Simulation summary

Formula & System & Theory & Remark & Segregation energy at the most stable site, relative to a substitutional site in bulk NiSi (negative = favorable segregation) [eV] \\
\hline
Sn substituting for Ni at the (110) twin boundary in MnP-type NiSi & one solute atom per 0.68 nm² & RPBE & not checked against measurements & -0.75 \\